KCaCO$_3$F(11$\bar{2}$0) (space group P$\bar{6}$m2, No. 187), 7.7 Å thick film by GGA-PBE -> electron affinity 1.89 eV